Simulation summary

r2SCAN gives the O_i defect in C2 Si1 Ti3 (P6_3/mmc) (most stable site, O takes a site of C and pushes that atom out, O next to 6 Ti, host C displaced off the lattice sites) a shortest O-Ti distance of 2.10 Å and a distance of O from the nearest ideal C site (a vacated one) of 0.03 Å.